r2SCAN+rVV10 run on bixbyite-structure In₂O₃(111) surface hydroxylated with 3.4 bridge-bonded OH per nm², reaction O-H* + InMe2(dmp) → O-InMe2* + NMe2Pr (first ligand exchange; dmp = 3-dimethylaminopropyl), A = 1.78 nm² per surface cell finished: In-O bond length of the newly formed bond in the product = 2.14 Å